We ran r2SCAN meta-GGA on La_{V} in AlB2-type vanadium diboride (site fraction 1/8) and found that its density of states within about 0.4 eV of the Fermi level is 0.451 states/eV per atom.